Simulation summary

## unsupported 12-cation-layer (110) slab cleaved from ferroelectric o-HfO2 (Pca21), without surface passivation, polar axis along [001]
r2SCAN+rVV10 results
remark: not checked against measurements
distance between cation planes 1 and 2, counting inward from the surface (average of top and bottom faces): 1.300 angstrom
distance between cation planes 2 and 3, counting inward from the surface (average of top and bottom faces): 2.202 angstrom
distance between cation planes 3 and 4, counting inward from the surface (average of top and bottom faces): 1.499 angstrom
distance between cation planes 4 and 5, counting inward from the surface (average of top and bottom faces): 2.082 angstrom
distance between cation planes 5 and 6, counting inward from the surface (average of top and bottom faces): 1.554 angstrom
distance between cation planes 6 and 7, counting inward from the surface (average of top and bottom faces): 2.060 angstrom

## unsupported (010) nanosheet comprising 6 cationic layers of antipolar Pbca-ZrO2, indexing cell 10.1 × 5.3 × 5.1 Å, biaxial strain: -3%, adsorbates: none
r2SCAN+rVV10 results
remark: not checked against measurements
distance between cation planes 1 and 2, counting inward from the surface (average of top and bottom faces): 2.738 angstrom
distance between cation planes 2 and 3, counting inward from the surface (average of top and bottom faces): 2.702 angstrom
distance between cation planes 3 and 4, counting inward from the surface (average of top and bottom faces): 2.684 angstrom

## unsupported 4-cation-layer (011) slab cleaved from ferroelectric o-Hf0.5Zr0.5O2 (Pca21), polar direction c, Hf/Zr/Hf/Zr plane sequence, per 37 Å² cell the positive face gains 1 F⁻ and the negative face has as many O replaced with F
r2SCAN+rVV10 results
remark: not checked against measurements
interlayer spacing between cation layers 1 and 2 (numbered from the positively polarized surface): 1.354 angstrom
interlayer spacing between cation layers 2 and 3 (numbered from the positively polarized surface): 2.053 angstrom
interlayer spacing between cation layers 3 and 4 (numbered from the positively polarized surface): 1.551 angstrom